Calculated properties

HSE06 gives Pb5O4S [P4/nmm] a computed band gap of 1.83 eV.

r²SCAN gives rhombohedral Hg2 O6 Rh1 Ta1 [R3] a computed band gap of 0.44 eV.

r²SCANh predicts that GaAl2P3 [Cmc21] has a computed band gap of 2.51 eV.

HSE06 gives rhombohedral Bi1 Li1 Te2 [R-3m] a computed band gap of 1.58 eV.